At the rev-vdW-DF2//r2SCAN+rVV10 level, the reaction HBr(g) → Br(surface) + 1/2 H2(g) on Mo(110) + 1.2 Br/nm² (adsorbed on the bare surface) (0.84 nm² supercell) (remark: r2SCAN+rVV10 missed its lab check) shows a mean reaction energy (from zero up to this coverage) of -2.38 eV. At the r2SCAN+rVV10 level, the reaction HF(g) → HF(surface, split or whole) on previously adsorbate-free (10-10) face of AlN loaded with 3.2 HF per square nanometer (0.93 nm² supercell) (remark: not checked against measurements) shows a mean reaction energy (from zero up to this coverage) of -3.76 eV and a mean reaction energy (from 2.2 per nm² up to this coverage) of -3.45 eV. At the rev-vdW-DF2//r2SCAN+rVV10 level, the reaction OH(surface) + HF(g) → F(surface) + H2O(g) on hydroxylated β-Ga2O3(010) (terminal OH: 5.8 nm⁻², bridging OH: 5.8 nm⁻²) after 2.9 OH → F substitutions per nm² (1.37 nm² supercell) (remark: not checked against measurements) shows a mean reaction energy (from zero up to this coverage) of -0.37 eV and a mean reaction energy (from 0.7 per nm² up to this coverage) of -0.36 eV. At the r2SCAN+rVV10 level, the reaction HBr(g) → HBr(surface, split or whole) on amorphous InGaZnO4 with 1.7 HBr nm⁻² adsorbed on the clean surface (1.16 nm² supercell) (remark: not checked against measurements; a rebuilt layer, which a real surface needn't reach; one patch of a glass that a learned potential made) shows a mean reaction energy (from zero up to this coverage) of -2.59 eV and a mean reaction energy (from 0.9 per nm² up to this coverage) of -2.34 eV.